Simulation summary

1. the gas-phase ion-pair formation e⁻ + Ge(vinyl)4 → Ge(vinyl)3⁺ + C2H3⁻ + e⁻: r2SCAN-D4//ωB97X-D3(BJ) (remark: not checked against measurements) thermodynamic threshold energy at 0 K 9.04 eV
2. the gas-phase dissociative electron attachment e⁻ + BiOF → BiO⁻ + F: PBE0-D3(BJ)//ωB97X-D3(BJ) (remark: not checked against measurements) thermodynamic threshold energy at 0 K 2.49 eV
3. gas-phase ion-pair formation e⁻ + MoCl(OEt) → MoCl⁻ + OEt⁺ (rearranged) + e⁻: r2SCAN-D4//ωB97X-D3(BJ) (remark: not checked against measurements; a ground state's spin is unsure) thermodynamic threshold energy at 0 K 8.72 eV
4. the gas-phase ion-pair formation e⁻ + PCl2(NHtBu) → PCl2⁻ + NHtBu⁺ (rearranged) + e⁻: r2SCAN-D4//ωB97X-D3(BJ) (remark: not checked against measurements) thermodynamic threshold energy at 0 K 6.65 eV
5. the gas-phase dissociative electron attachment e⁻ + SnCl → Sn⁻ + Cl: r2SCAN-D4//ωB97X-D3(BJ) (remark: not checked against measurements) thermodynamic threshold energy at 0 K 2.60 eV
6. gas-phase dissociative ionization e⁻ + ZnEt(OEt) → ZnEt⁺ + OEt + 2 e⁻: r2SCAN-D4//ωB97X-D3(BJ) (remark: not checked against measurements; a structure keeps a stray imaginary mode) thermodynamic threshold energy at 0 K 10.56 eV
7. the gas-phase dissociative ionization e⁻ + [NbF5]2 → NbF5⁺ + NbF5 + 2 e⁻: ωB97M-V//ωB97X-D3(BJ) (remark: not checked against measurements) thermodynamic threshold energy at 0 K 14.23 eV
8. gas-phase dissociative electron attachment e⁻ + TiCp → Ti + Cp⁻: PBE0-D3(BJ)//ωB97X-D3(BJ) (remark: not checked against measurements; a ground state's spin is unsure) thermodynamic threshold energy at 0 K 2.06 eV